Computed values

tantalum disilicide (TaSi₂) (P6₂22), H hopping between interstitial positions, highest saddle point on the [001] migration path, H adjacent to 2 Si and 1 Ta
functional: r2SCAN meta-GGA
vibrational energy ħω of H in the fixed host (lower of two modes across the path): 182 meV
vibrational energy ħω of H in the fixed host (higher of two modes across the path): 212 meV

ionization of [Ag(C₂HO₄)(H₂O)₂] in water to its conjugate base [Ag(C₂O₄)(H₂O)₂]⁻ and H⁺, ligand, in any protonation state: oxalate
functional: r2SCAN-D4/SMD//B3LYP-D4 with 12 explicit outer waters
remark: the same calculation in ωB97M-V/SMD missed its lab check; the method's mean absolute error on like measurements is 2.6 log units
pKa at 25 °C: 1.6

amorphous SiO2 on amorphous InGaZnO4, Ga atom (bonded to 4 O at 1.86 to 2.02 Å and 1 F at 1.97 Å; bonded to the added F; 2.4 Å into the amorphous InGaZnO4 from the interface) at an O vacancy with added H and F (charge +2; 2.9 Å into the amorphous InGaZnO4 from the interface) in a stack
functional: HSE06 ΔSCF
remark: atoms' shifts narrowly missed their lab check; one small model of the interface; includes a wider rearrangement of the stack
core-level Ga 2p binding-energy shift (relative to the mean line inside the amorphous InGaZnO4 without the defect): 1.11 eV

Ni(acac)2* + O* → Ni(acac)* + CH₃C(O)₂CHC(CH₃)O* on Ni(111), acac: acetylacetonate
functional: optB88-vdW//rev-vdW-DF2
remark: the same calculation in rev-vdW-DF2 missed its lab check
activation barrier from the separately adsorbed reactants: 1.67 eV

amorphous Al2O3 with 7.2 F per nm², C atom (bonded to H and 2 C, and to Al of the surface) of intact adsorbed MgCp2, coverage 0.90 per nm²
functional: r2SCAN on r2SCAN+rVV10 geometries
remark: one small patch, and a learned potential made the glass; the surface is metastable, as it has a lower form; partly dissociated, with a bond stretched by over 18%; a bond of the surface opens
Bader charge of C (ground state): -0.59 e
Bader charge of C (with the core hole, counting its charge): -1.46 e
adsorbate's gain of Bader electrons with the core hole (which overstates the charge transfer): 0.13

gaseous Si(NEt2)(OMe)2, name: (diethylamido)dimethoxosilicon
functional: binary-encounter-Bethe (BEB) theory on G0W0 levels//ωB97X-D3(BJ)
remark: not checked against measurements
total electron-impact ionization cross section at 50 eV: 25.4 Å²
total electron-impact ionization cross section at 70 eV: 27.0 Å²
total electron-impact ionization cross section at 100 eV: 26.4 Å²
total electron-impact ionization cross section at 200 eV: 21.1 Å²
total electron-impact ionization cross section at 500 eV: 12.4 Å²
total electron-impact ionization cross section at 1000 eV: 7.55 Å²

bixbyite In₂O₃ exposing an adsorbate-free (111) plane, surface O atom (bonded to 3 In, and to Hf of the adsorbate; 0.2 Å above the adsorbate-free surface's top heavy atom) beside intact adsorbed HfCl4, adsorbate coverage of 0.56 per nm²
functional: r2SCAN+rVV10
remark: partly dissociated, with a bond stretched by over 18%; at best metastable, as a reacted form is lower
shortest bond length O-In: 2.31 Å
longest bond length O-In: 2.36 Å
bond length O-Hf (to the adsorbate): 1.96 Å

bare (010) face of beta-Ga₂O₃, F atom (bonded to Mo, and to Ga of the surface; one of 3 alike) of intact adsorbed MoF6, adsorbate coverage of 0.73 per nm²
functional: PBEsol ΔSCF on r2SCAN+rVV10 geometries
remark: its lab check passed, but had no case like this; the surface is metastable, as it has a lower form; partly dissociated, with a bond stretched by over 18%; at best metastable, as a reacted form is lower; a bond of the surface opens
core-level F 1s binding energy (from the vacuum level of the adsorbate-free surface, calibrated to one measured line): 690.99 eV

Si substituting for Hf in a TiN(111)/monoclinic HfO₂(001)/TiN(111) stack, 2.4 Å from the electrode's outer plane at interface 1, at a site bonded to 6 O, 6.3×10¹³ per cm²
functional: r2SCAN meta-GGA
remark: one site in one model; the defect moves or rebonds away from this site
number of Bader electrons that the electrode gains from the defect: -0.09
length of the Si atom's shortest bond, to O: 1.660 Å
Bader charge of the Si atom: 1.66 e

monolayer GaSe-type AlTe on a polar monolayer of α-In2Se3-type In2S3, 1×1 on 1×1 cells, the polar layer strained to fit, the polar layer's dipole towards GaSe-type AlTe, which lies on its fourfold side
functional: rev-vdW-DF2
remark: not checked against measurements
valence band offset (GaSe-type AlTe's edge minus the polar layer's): 0.159 eV
valence band edge of GaSe-type AlTe relative to the vacuum below the polar layer: -7.016 eV

monoclinic zirconium dioxide (P2₁/c), defect pair of a Ta substitutional on Zr and a Ge substitutional on Zr, charge +1, atom: O with 1 Ge at 1.93 Å, 1 Ta at 2.11 Å and 1 Zr at 2.22 Å, 1.9 Å from the defect
functional: r2SCAN ΔSCF
remark: such values missed their lab check
core-level O 1s binding-energy shift (relative to the same site in the perfect crystal): 0.58 eV
core-level O 1s binding-energy shift (relative to the mean over O's sites in the perfect crystal): 0.35 eV
initial-state part of the O 1s shift (relative to the same site in the perfect crystal): 0.65 eV
final-state (screening) part of the O 1s shift (relative to the same site in the perfect crystal): -0.07 eV

gallium(III) phosphide (GaP), defect pair of a missing P atom and a Mg substitutional on Ga, charge -1, spin 1/2, about Cs symmetry, nucleus: Ga with 3 P at 2.38 to 2.41 Å, with the most spin
functional: r2SCAN on HSE06 geometries
net spin on the atom (in its Voronoi cell): 0.368 electrons

initially bare tetragonal SrTiO3(001), TiO2-ended, after adsorbing 5.0 HCl per nm², 1.21 nm² cell
functional: rev-vdW-DF2//r2SCAN+rVV10
remark: a rebuilt layer, which a real surface needn't reach
shift of the vacuum level from the unmodified surface (against the potential deep in the slab): 1.15 eV

amorphous In-Ga oxide (In:Ga = 2:1), O atom (bonded to 2 In and 1 Ga; 2.89 Å from the defect) at an O vacancy (charge +2; the missing O was bonded to 3 In and 1 Ga; nearest metals Ga at 1.8 Å, In at 2.1 Å, In at 2.1 Å, In at 2.6 Å and Ga at 3.8 Å)
functional: r2SCAN meta-GGA
remark: such values missed their lab check; a learned potential made the glass; includes a lasting rearrangement of the glass; the sign means little, as η is near 1
quadrupole coupling C_Q of ¹⁷O: -4.76 MHz
field-gradient asymmetry η: 0.96

amorphous phase of SnO₂, one triplet O2 molecule, lowest-energy interstitial site of one cell, centre 2.67 Å from the nearest pristine host atom, shortest nonbonded contact O···O 2.63 Å
functional: r2SCAN on r2SCAN+rVV10 geometries
remark: not checked against measurements; a learned potential made the glass; the search can miss sites where the gas takes an electron or reacts
solution energy (from the free gas, negative if bound): 0.15 eV

TiF₄* dissociation to TiF₃* + F* over Cl-precovered (10.3 nm⁻²), Si-terminated C54-TiSi₂(111), lateral cell area: 1.36 nm²
functional: optB88-vdW//rev-vdW-DF2
remark: the same calculation in rev-vdW-DF2 missed its lab check on clean surfaces' barriers; the surface itself rearranges; counts from the reactant's rearranged layer; the top may be too high, as its layer is in a higher form than the reactant's; may include a further rebuilding of the surface; a lower path, on which other bonds change too, may exist; only an estimate, as no saddle converged
energy of the transition state relative to the gas-phase reactant: 2.11 eV
energy of the transition state less that on the clean surface, both relative to the gas: 2.30 eV